| Compound | System | Functional | Remark | Result |
|---|---|---|---|---|
| gaseous HfMe2 | name: dimethylhafnium | CCSD(T)//ωB97X-D3(BJ) | not checked against measurements; spin-contaminated | anion VDE 0.50 eV |
| gaseous GaMe3(OH2) | name: aquatrimethylgallium | CCSD(T)//ωB97X-D3(BJ) | not checked against measurements; the ion is at best metastable | E(neutral) − E(anion) at the optimised anion geometry (weakly bound fragments) 1.11 eV |
| gaseous TaH2 | name: tantalum dihydride | CCSD(T)//ωB97X-D3(BJ) | not checked against measurements; a ground state's spin is unsure; not a one-electron transition, so may not be a spectrum's first strong band | anion VDE 1.06 eV |
| gaseous RuOI2 | name: diiodooxoruthenium | PBE0-D3(BJ)//ωB97X-D3(BJ) | not checked against measurements; probably a little low, as the bonds to iodine come out too short | anion VDE 3.15 eV |
| gaseous Ti(NH2)(NMe2) | name: amido(dimethylamido)titanium | B2GP-PLYP-D3(BJ)//ωB97X-D3(BJ) | not checked against measurements; spin-contaminated | anion VDE 0.25 eV |
| gaseous CHF2I | name: difluoroiodomethane | ωB97M-V//ωB97X-D3(BJ) | not checked against measurements; spin-contaminated | E(neutral) − E(anion) at the optimised anion geometry (weakly bound fragments) 3.35 eV |
| gaseous Ir(C5Me5)(CO)2 | name: dicarbonyl(pentamethylcyclopentadienyl)iridium | r2SCAN-D4//ωB97X-D3(BJ) | not checked against measurements; the ion is at best metastable | anion VDE 1.05 eV |
| gaseous C6F6 | name: hexafluorobenzene | ωB97M-V//ωB97X-D3(BJ) | not checked against measurements | anion VDE 1.46 eV |
| gaseous IrHF | name: fluorohydridoiridium | r2SCAN-D4//ωB97X-D3(BJ) | not checked against measurements | anion VDE 2.78 eV |
| gaseous SiF4(thf) | name: tetrafluoro(tetrahydrofuran)silicon | PBE0-D3(BJ)//ωB97X-D3(BJ) | not checked against measurements; the ion is at best metastable | E(neutral) − E(anion) at the optimised anion geometry (weakly bound fragments) 2.73 eV |
| gaseous Htriaz | name: 1,3-diisopropyltriazene | PBE0-D3(BJ)//ωB97X-D3(BJ) | not checked against measurements; more diffuse functions might bind the anion more; the ion is at best metastable | anion VDE 0.14 eV |
| gaseous LuI | name: lutetium monoiodide | CCSD(T)//ωB97X-D3(BJ) | not checked against measurements; includes a large, rough spin-orbit shift; more diffuse functions might bind the anion more; probably a little low, as the bonds to iodine come out too short | anion VDE 0.45 eV |
| gaseous SiH2F2 | name: difluorosilane | r2SCAN-D4//ωB97X-D3(BJ) | not checked against measurements; the ion is at best metastable | anion VDE 1.65 eV |
| gaseous Zr(NH2)(NMe2) | name: amido(dimethylamido)zirconium | r2SCAN-D4//ωB97X-D3(BJ) | not checked against measurements | anion VDE 0.34 eV |
| gaseous CuCp(NMe3) | name: (cyclopentadienyl)(trimethylamine)copper | PBE0-D3(BJ)//ωB97X-D3(BJ) | not checked against measurements; the ion is at best metastable | E(neutral) − E(anion) at the optimised anion geometry (weakly bound fragments) 1.43 eV |
| gaseous Ru(NH2)2 | name: diamidoruthenium | r2SCAN-D4//ωB97X-D3(BJ) | not checked against measurements; a structure keeps a stray imaginary mode | anion VDE 1.05 eV |
| gaseous Mn(MeCp)(CO)3 | name: tricarbonyl(methylcyclopentadienyl)manganese | r2SCAN-D4//ωB97X-D3(BJ) | not checked against measurements; the double hybrid and the other functionals disagree; a structure keeps a stray imaginary mode; the ion is at best metastable | anion VDE 1.18 eV |
| gaseous HfCl(NH2)3 | name: triamidochlorohafnium | CCSD(T)//ωB97X-D3(BJ) | not checked against measurements; the ion is at best metastable | anion VDE 1.05 eV |
| gaseous Hacnac | name: 4-methylamino-3-penten-2-one | CCSD(T)//ωB97X-D3(BJ) | not checked against measurements; more diffuse functions might bind the anion more; the ion is at best metastable | anion VDE 0.03 eV |
| gaseous benzotriazole | - | ωB97M-V//ωB97X-D3(BJ) | not checked against measurements; more diffuse functions might bind the anion more; the ion is at best metastable | anion VDE 0.00 eV |
| gaseous TaCl(OEt) | name: chloro(ethoxo)tantalum | ωB97M-V//ωB97X-D3(BJ) | not checked against measurements; a ground state's spin is unsure | anion VDE 1.26 eV |
| gaseous Hf(EtCp) | name: (ethylcyclopentadienyl)hafnium | B2GP-PLYP-D3(BJ)//ωB97X-D3(BJ) | not checked against measurements; a ground state's spin is unsure; spin-contaminated | anion VDE 0.28 eV |
| gaseous CoCp(N2) | name: (cyclopentadienyl)(dinitrogen)cobalt | PBE0-D3(BJ)//ωB97X-D3(BJ) | not checked against measurements; not a one-electron transition, so may not be a spectrum's first strong band | anion VDE 0.73 eV |
| gaseous Co(allyl)(CO)3 | name: (allyl)tricarbonylcobalt | B2GP-PLYP-D3(BJ)//ωB97X-D3(BJ) | not checked against measurements; spin-contaminated | vertical detachment energy (VDE) of the structurally rearranged anion 1.85 eV |